According to r²SCAN, an In atom (with a share of the trapped electrons; neighbours O at 2.12, 2.12, 2.16 and 2.50 Å; nearest metal Zn at 2.69 Å; 1.7 Å from the defect) at an O vacancy holding one H (charge -1; as H on metal; the missing O was bonded to 2 In and 2 Zn; nearest metals In at 1.7 Å, Zn at 1.8 Å, In at 2.1 Å, Zn at 2.3 Å and Ga at 3.4 Å) in low-density non-crystalline InGaZnO4 (mass density 5.24 g/cm³) (remark: such values missed their lab check, which had only other elements; a learned potential made the glass; it may ionize in a larger cell; metals trap two of the electrons, and in HSE06 such forms are almost never as stable as charge +1) has a quadrupole coupling C_Q of ¹¹⁵In of -312 MHz and a field-gradient asymmetry η of 0.54.